Simulation summary

MACE-MPA-0 (machine-learned potential) run on Mg4STe3 (R3m) finished: cell volume per atom = 31.4 A^3/atom
PBEsol+DMFT run on Fe3Ni2 (P-3m1) finished: highest long-lived on-site d-electron moment in the paramagnetic (PM) phase = 2.453 μB, largest instantaneous d-shell magnetic moment = 2.713 μB
HSE06 run on MgCd2Hg2Se5 (R3m) finished: theoretical lowest direct bandgap = 0.849 eV
r2SCAN run on NiCoCaSi₂ (Imma) finished: cell volume per atom = 14.9 A^3/atom